Calculated properties

AlBAs2 [R3m], at 20 GPa by DFT-PBEsol => ΔV/V_0 -15.68 %
LiBaAs [P-6m2], 0.5 GPa by DFT-PBEsol => ΔV/V_0 -1.298 %
aluminium nitride, 8 GPa by DFT-PBEsol => ΔV/V_0 -3.638 %
rutile germanium oxide, 1.5 GPa by DFT-PBEsol => ΔV/V_0 -0.650 %
rhombohedral tetraaluminium tricarbide, 4 GPa by DFT-PBEsol => ΔV/V_0 -2.286 %
L11 PtCu [R-3m], at 15 GPa by DFT-PBEsol => ΔV/V_0 -5.509 %
rutile zinc(II) fluoride [P4_2/mnm], 3 GPa by DFT-PBEsol => ΔV/V_0 -2.519 %
niobium hemicarbide [P-3m1], 12 GPa by DFT-PBEsol => ΔV/V_0 -4.566 %
AlBPSb [P3m1], at 6 GPa by DFT-PBEsol => ΔV/V_0 -5.671 %
CaC2-I [I4/mmm], at 5 GPa by DFT-r2SCAN => ΔV/V_0 -7.037 %
ω-titanium, 12 GPa by DFT-PBEsol => ΔV/V_0 -8.274 %
AlB2-type NbB2 [P6/mmm], at 6 GPa by DFT-PBEsol => ΔV/V_0 -1.900 %
CdHgS2 [P3m1], at 2 GPa by DFT-PBEsol => ΔV/V_0 -3.006 %
Ti2InC MAX phase, 2.5 GPa by DFT-PBEsol => ΔV/V_0 -1.705 %
trigonal trimagnesium diantimonide, 1 GPa by DFT-PBEsol => ΔV/V_0 -2.095 %
2H graphite (carbon), 4 GPa by rev-vdW-DF2 => ΔV/V_0 -6.853 %
calcium carbodiimide [R-3m], 20 GPa by DFT-r2SCAN => ΔV/V_0 -17.51 %
Co2ZrSi2 [I4/mmm], 20 GPa by DFT-PBEsol => ΔV/V_0 -8.010 %
NaNCO [R3m], 7.5 GPa by DFT-r2SCAN => ΔV/V_0 -15.82 %
LiNbO2 [P63/mmc], at 8 GPa by DFT-PBEsol => ΔV/V_0 -4.528 %
LiScS2 [R-3m], at 2 GPa by DFT-PBEsol => ΔV/V_0 -3.076 %
2H-SiC [P63mc], at 10 GPa by DFT-PBEsol => ΔV/V_0 -4.058 %
Ti2CGe MAX phase, 12 GPa by DFT-PBEsol => ΔV/V_0 -6.050 %
zinc monoxide, 8 GPa by DFT-PBEsol => ΔV/V_0 -4.757 %
Al2AsSb [P-4m2], 2 GPa by DFT-PBEsol => ΔV/V_0 -2.991 %
layered LiCoO2 [R-3m], at 10 GPa by DFT-PBEsol => ΔV/V_0 -5.522 %
Hf2Ge [I4/mcm], at 3 GPa by DFT-PBEsol => ΔV/V_0 -2.009 %
α-alane (aluminium hydride), 1.5 GPa by DFT-PBEsol => ΔV/V_0 -3.727 %
NaAlSi [P4/nmm], at 4 GPa by DFT-PBEsol => ΔV/V_0 -7.596 %
θ-Al2Cu [I4/mcm], at 1.5 GPa by DFT-PBEsol => ΔV/V_0 -1.330 %
Be [P63/mmc], at 2.5 GPa by DFT-PBEsol => ΔV/V_0 -1.926 %
L10 AuCu [P4/mmm], 12 GPa by DFT-PBEsol => ΔV/V_0 -5.799 %